First-principles data

Au2Cu (Cmcm)
functional: LAK
remark: doubtful: it includes the strain energy of another functional's geometry
energy relative to the I4/mmm ordering: 20.88 meV/atom

Ti2TaMo5 (P4_2/mmc, No. 131)
functional: DFT (LDA)
remark: doubtful: it includes the strain energy of another functional's geometry
energy relative to the I4/mmm ordering: 1.550 meV/atom

Ca4Zn2N2BiSb (P4/mmm, No. 123), ordering with P4/mmm symmetry, 0% of pairs unlike
functional: DFT (LDA)
remark: doubtful: it includes the strain energy of another functional's geometry
energy relative to the I4/mmm ordering: -1.271 meV/atom

Pt2Ag (Cmcm, No. 63)
functional: SevenNet-0 (machine-learned potential)
energy relative to the I4/mmm ordering: 6.461 meV/atom